Calculated properties

## Li$_{6}$V$_{2}$O$_{7}$ (P-1)
r2SCAN+U results
enthalpy of formation: -2.38 eV atom⁻¹

## Ta$_{2}$VB$_{2}$ (P4/mbm)
r2SCAN meta-GGA results
ε′(633 nm): 3.7
imaginary part of the dielectric constant at a wavelength of 633 nm: 22

## Sr3La2N4 (C2/m)
HSE06 hybrid DFT results
calculated minimum direct energy gap: 0.45 eV
calculated E$_{g}$ (with SOC): 0.21 eV
calculated lowest direct bandgap including spin-orbit interaction: 0.47 eV

## Nb$_{2}$WMo$_{6}$ (C2/m)
r2SCAN meta-GGA results
enthalpy of formation: -0.07 eV atom⁻¹